When a Mg atom occupying a Hf lattice site (Mg_Hf) in monoclinic hafnia (charge -1, spin 1/2, about C1 symmetry, nucleus: O with 2 Hf at 1.98 to 2.00 Å and 1 Mg at 2.13 Å, 2.77 Å from the atom with the most spin) is calculated with PBEsol on HSE06 geometries (remark: this charge is never the stable one), the isotropic ¹⁷O HFCC is -3.25 MHz, the ¹⁷O axial hyperfine parameter b with A∥ = a + 2b is -9.62 MHz, the oxygen-17 quadrupole coupling constant (QCC) is 1.41 MHz and the spin density integrated over the atom's Voronoi cell is 0.061 electrons.
When a F–vacancy defect pair (F_O–V_Si) in α-quartz silica (charge -2, spin 1/2, about C1 symmetry, nucleus: O with 1 Si at 1.60 Å, with the most spin) is calculated with r2SCAN on HSE06 geometries (remark: HSE06, which gave the structure, may spread the hole too far; in a test radical the isotropic part was over 25% off the all-electron value), the isotropic ¹⁷O HFCC is -106 MHz and the ¹⁷O axial hyperfine parameter b with A∥ = a + 2b is -95.1 MHz.
We ran DD-PBE0 on HSE06 geometries on Sn on Zr's site in monoclinic ZrO2 (P21/c) (charge +1, spin 1/2, about C1 symmetry, nucleus: O with 2 Zr at 2.07 to 2.10 Å and 1 Sn at 2.11 Å, 2.71 Å from the atom with the most spin) and found that its isotropic ¹⁷O HFCC is -4.58 MHz, its ¹⁷O axial hyperfine parameter b with A∥ = a + 2b is -7.92 MHz, its oxygen-17 quadrupole coupling constant (QCC) is -1.63 MHz and its spin density integrated over the atom's Voronoi cell is 0.044 electrons.
We ran r2SCAN on HSE06 geometries on interstitial Cu in alpha-Al2O3 (R-3c) (charge +3, spin 1, about S6 symmetry, nucleus: O with 4 Al at 1.84 to 2.01 Å, 4.6 Å from the atom with the most spin, mean of 6 alike) (remark: in a test radical the isotropic part was over 25% off the all-electron value) and found that its isotropic ¹⁷O HFCC is -1.03 MHz and its ¹⁷O axial hyperfine parameter b with A∥ = a + 2b is -0.88 MHz.
We ran r2SCAN on HSE06 geometries on Pt on Ga's site in InGaZnO4 (P2/m) (Ga and Zn ordered in rows, charge +2, spin 1/2, about C1 symmetry, nucleus: O with 1 Pt at 1.91 Å, 1 Ga at 1.93 Å and 1 Zn at 2.13 Å, 1.91 Å from the atom with the most spin) (remark: in a test radical the isotropic part was over 25% off the all-electron value) and found that its isotropic ¹⁷O HFCC is -45.5 MHz and its ¹⁷O axial hyperfine parameter b with A∥ = a + 2b is -22.3 MHz.
We ran r2SCAN on HSE06 geometries on a vacancy–vacancy defect pair (V_O–V_O) in wurtzite zinc oxide (charge +1, spin 1/2, about C1 symmetry, nucleus: O with 4 Zn at 1.95 to 1.99 Å, 1.95 Å from the atom with the most spin) (remark: this charge is never the stable one; in a test radical the isotropic part was over 25% off the all-electron value) and found that its isotropic ¹⁷O HFCC is -15.4 MHz and its ¹⁷O axial hyperfine parameter b with A∥ = a + 2b is -3.99 MHz.